compound & symmetry & system & functional & remark & result \\
\hline
fluorinated monoclinic HfO2(-111), with 18.3 F per nm² & - & C atom (bonded to 2 H, C and S) of intact adsorbed EtSH, coverage 0.76 per nm² & r2SCAN on r2SCAN+rVV10 geometries & the surface is metastable, as it has a lower form; a bond of the surface opens & initial-state Bader charge of C (no core hole) -0.09 e; Bader charge on C in the core-hole state, including the charge of the hole -1.07 e; adsorbate Bader electron gain in the core-hole state (overstates charge transfer) 0.12 \\
monoclinic zirconium dioxide & - & Si$_\text{Zr}$–O$_\text{i}$, ground-state structure at each charge state q & r2SCAN meta-GGA & not checked against measurements & lowest principal elastic dipole moment at charge 0 (positive sign: defect expands the lattice) -8.2 eV; middle principal value of the elastic dipole tensor P$_{ij}$ at q = 0 (positive = expands the crystal) 0.1 eV; P$_1$ in the 0 charge state (elastic dipole principal values ordered P$_1$ ≥ P$_2$ ≥ P$_3$, positive for dilatation of the crystal) 5.2 eV \\
diamond cubic silicon & - & As$_\text{Si}$–C$_\text{i}$, charge +1, C1 symmetry, atom: the defect's C, with 3 Si as neighbours & r2SCAN meta-GGA & - & Einstein frequency along the stiffest axis (all other atoms fixed) 888 cm-1; second-highest vibrational wavenumber from the single-atom partial Hessian (all other atoms frozen) 801 cm-1; ν̃_E (softest axis, all other atoms fixed) 215 cm-1 \\
β-gallium(III) oxide & C2/m, monoclinic & In$_\text{Ga}$–V$_\text{Ga}$, ground-state structure at each charge state q & DD-r2SCAN & not checked against measurements & (-/2-) defect level above the top of the valence band 2.95 eV; d(E$_T$ − E$_V$)/dp, -1/-2 level 13 meV/GPa; pressure coefficient of E$_C$ − ε(-1/-2) 32 meV/GPa \\